{"compound": "alpha-quartz silicon dioxide", "system": "interstitial He (He_i) diffusion, path: the lowest for long-range travel along one line, charge 0", "method": "r2SCAN", "remark": "a loosely converged saddle; an unconfirmed saddle; it may have changed its form; not checked against measurements", "migration barrier at -1% strain under uniaxial stress along [100] in the most favourable orientation [eV]": 0.228}
{"compound": "rhombohedral lanthanum aluminum oxide", "system": "interstitial H (H_i) diffusion, path: the lowest for long-range travel, charge +1", "method": "r2SCAN", "remark": "rough, as the host's stress is far from linear; a rival form or path lies close; an unconfirmed saddle; it may have changed its form; not checked against measurements", "migration barrier at -1% strain under uniaxial stress along [100] in the most favourable orientation [eV]": 0.276, "migration barrier at +1% strain under uniaxial stress along [100] in the most favourable orientation [eV]": 0.199}